Simulation summary

tetragonal Mg3InGa2 [#123] by r²SCAN -> interband ε2 (0.5 eV) 25, interband ε2 (0.75 eV) 22, interband ε2 (1 eV) 33, interband ε2 (1.25 eV) 17, interband ε2 (1.5 eV) 11, interband ε2 (2 eV) 22
LaPtGa [P-6m2] by r²SCAN -> interband ε2 (3 eV) 9.6, interband ε2 (5 eV) 6.7
cubic CaYRh2 [#225] by r²SCAN -> interband ε2 (3 eV) 7.5, interband ε2 (5 eV) 9.9
hexagonal ScZrSnC [#186] by r²SCAN -> interband ε2 (3 eV) 12, interband ε2 (5 eV) 8.6